Simulation summary

With OFR2, we obtain for Pd7In [I4/mmm] (at 5 GPa) a density of states N(E) averaged over approximately EF ± 0.2 eV of 1.204 states/eV per atom.
Calculations on Mo3Co2NiSi3 [P3m1] (ε_[1-100] = +1%, uniaxial) with DFT (PBEsol) yield a density of states N(E) averaged over approximately EF ± 0.2 eV of 0.599 states/eV per atom, a strain energy of 0.291 meV per atom and a uniaxial stress (+ tensile, − compressive) of 0.808 GPa.
Calculations on AgInSe2 [R-3m] with PBEsol+D3(BJ) yield a density of states N(E) averaged over approximately EF ± 0.2 eV of 0.373 states/eV per atom and a Fermi velocity averaged over the Fermi surface of 4.730 10⁵ m/s.
Calculations on TiNi2Pt [P4/mmm] ((001) in-plane biaxial strain of +3%) with N12-SX (remark: doubtful: the average over energy may be far from the value at the Fermi level itself, and can even change the other way) yield a density of states N(E) averaged over approximately EF ± 0.2 eV of 0.273 states/eV per atom.
With HSE06 hybrid DFT, we obtain for TaPt3 [Fm-3m] (same cell size and shape as TaCu3) a density of states N(E) averaged over approximately EF ± 0.2 eV of 0.563 states/eV per atom and a Fermi velocity averaged over the Fermi surface of 5.573 10⁵ m/s.
With BEEF-vdW, we obtain for Hf2W7 [P-3m1] a density of states N(E) averaged over approximately EF ± 0.2 eV of 0.709 states/eV per atom.
With r2SCAN meta-GGA, we obtain for CrSi [P213] ((111) in-plane biaxial strain of +1.5%) (remark: doubtful: the average over energy may be far from the value at the Fermi level itself, and can even change the other way) a density of states N(E) averaged over approximately EF ± 0.2 eV of 0.999 states/eV per atom.
With DFT (PBEsol), we obtain for Cd4GeTe5 [R-3m] (same cell size and shape as Cd4SnTe5) a density of states N(E) averaged over approximately EF ± 0.2 eV of 0.307 states/eV per atom.
With OFR2, we obtain for Fe2Si [P-3m1] (ε_[0001] = -1.6%, uniaxial) a density of states N(E) averaged over approximately EF ± 0.2 eV of 0.460 states/eV per atom, a spin polarization near EF of 78.71 % and a maximum local spin moment of 2.563 μB.
Calculations on FeB4 [Pnnm] ((001) in-plane biaxial strain of +1.5%) with r2SCAN+rVV10 yield a density of states N(E) averaged over approximately EF ± 0.2 eV of 0.370 states/eV per atom.
Calculations on In2Ga3N2Sb3 [R3m] with GAM yield a density of states N(E) averaged over approximately EF ± 0.2 eV of 0.203 states/eV per atom.
With optPBE-vdW, we obtain for BaMgAg5P2 [P4/mmm] (remark: doubtful) a density of states N(E) averaged over approximately EF ± 0.2 eV of 0.278 states/eV per atom.
With DFT (PBEsol), we obtain for tetragonal rutile VO2 (uniaxially strained by +1.5% along [110], zero transverse strain) a density of states N(E) averaged over approximately EF ± 0.2 eV of 0.515 states/eV per atom, a spin polarization near EF of 83.80 %, a maximum local spin moment of 0.817 μB, a strain energy of 3.385 meV per atom and a uniaxial stress (+ tensile, − compressive) of 7.454 GPa.
With revTPSS, we obtain for TiWAl6 [C2/m] a density of states N(E) averaged over approximately EF ± 0.2 eV of 0.229 states/eV per atom.
Calculations on TiPt2SSe5 [P3m1] ((0001) in-plane biaxial strain of +1%) with r2SCAN+D3(BJ) yield a density of states N(E) averaged over approximately EF ± 0.2 eV of 0.155 states/eV per atom, a strain energy of 2.140 meV per atom and a direction-averaged in-plane stress σip (positive for tension) of 1.611 GPa.
Calculations on FeTi2Si2 [Immm] (under +1.5% shear between [001] and [010]) with HSE06 hybrid DFT yield a density of states N(E) averaged over approximately EF ± 0.2 eV of 0.496 states/eV per atom, a strain energy of 1.159 meV per atom and a shear stress of 1.840 GPa.